{"formula": "EuGa", "sg": "C2/m", "xc": "DFT-r2SCAN", "reflectance at 450 nm [%]": 46, "reflectance at 550 nm [%]": 52, "reflectance at 633 nm [%]": 54, "reflectance at 650 nm [%]": 54}
{"formula": "Sc6GeSe3S2", "sg": "C2/m", "xc": "DFT-r2SCAN", "wavelength of the dip in reflectivity [nm]": 670, "reflectivity at the dip [%]": 25}
{"formula": "K2Co(HPO3)2·2H2O", "sg": "No. 12", "xc": "r²SCAN+U", "electron DOS effective mass [m_0]": 26, "NC (300 K) [cm⁻³]": 3.3e+21, "separation between the lowest conduction band and the next one of the same spin [eV]": 0.97, "valence-band hole effective mass [m_0]": 4.4, "m*_DOS,h [m_0]": 10, "effective density of states at the valence band edge at 300 K [cm⁻³]": 7.9e+20}
{"formula": "ScMgPtZn intermetallic", "sg": "No. 216", "xc": "DFT-r2SCAN", "reflectance at 450 nm [%]": 36, "reflectance at 550 nm [%]": 37, "reflectance at 633 nm [%]": 64, "reflectance at 650 nm [%]": 68}
{"formula": "hafnium nickel phosphide Hf2Ni3P3", "sg": "No. 62", "xc": "DFT-r2SCAN", "incompressibility [GPa]": 190}
{"formula": "lanthanum cobalt oxide La4Co3O10", "sg": "No. 42", "xc": "r²SCAN+U", "La-5d N(EF) per eV per La atom": 0.002, "La-4f N(EF) per eV per La atom": 0.002, "Co-3d N(EF) per eV per Co atom": 0.13, "O-2p N(EF) per eV per O atom": 0.055}
{"formula": "Cu2Ag2AuZn2 intermetallic", "sg": "No. 12", "xc": "DFT-r2SCAN", "imaginary dielectric function ε2 (interband only) at 3 eV": 8.0, "imaginary dielectric function ε2 (interband only) at 5 eV": 4.0}
{"formula": "C15H18N2O", "sg": "No. 2", "xc": "r²SCAN+rVV10", "energy separation between the two highest valence bands [eV]": 0.04}